Calculated properties

- Pt3Al (space group Pm-3m), +1.6% biaxial strain in the (001) plane: r2SCAN density ρ 17.02 g/cm3, average nearest-neighbour interatomic distance 2.749 Å, smallest first-neighbour distance of aluminum 2.749 Å, maximum first-shell Al–neighbour separation r_max 2.795 Å, ε_⊥ (normal to the (001) plane) -1.763 %; vs expt.: unstrained Pt3Al (phase not stated): density 17.453 g/cm³ (X-ray)
- ordered SnS0.25Se0.25Te0.5 (space group No. 6), +1.6% equibiaxial strain in (001): GLLB-SC computed VBM–CBM gap 1.03 eV
- Zn4SeS3 (space group P-43m): Stillinger-Weber (force field) polycrystalline longitudinal elastic wave velocity v_l 5.292 km/s, transverse acoustic velocity v_T in polycrystalline form 2.697 km/s, θ_D from the mean sound velocity 327.2 K
- ordered W0.5Mo0.5S2, two-dimensional crystal, -1.5% equibiaxial in-plane strain: PBE (remark: doubtful) CBM effective mass 0.70 m0
- ordered Hf0.5Zr0.5N (space group No. 187): optB86b-vdW (remark: doubtful) Fermi-surface average of v_F 4.638 10⁵ m/s
- GeLi8O6 (space group No. 148), +0.8% equibiaxial strain in (0001): rigid-ion Morse (force field) strain energy per atom 0.809 meV per atom, ⟨σ_∥⟩ (tension positive) 1.948 GPa
- tetragonal hafnium oxide, +1.5% equibiaxial strain in (001): PBE ε_⊥ (normal to the (001) plane) -0.544 %
- TaNbP2 (space group Pmm2): LDA DOS within ~0.2 eV of E_F 0.213 states/eV per atom